crystal  symmetry  case  theory  remark  result  measured
CrO3  Ama2  +1.5% uniaxial strain along [001], other dimensions held  LDA  -  calculated electronic band gap 1.8 eV  unstrained CrO3 (Ama2): optical gap = 2.0 eV (crystalline)
NiPtFeMn  Pmmm, orthorhombic  +3% strain along [001], no Poisson relaxation  PBEsol  doubtful  total energy per atom referenced to zero strain 10.43 meV/atom  -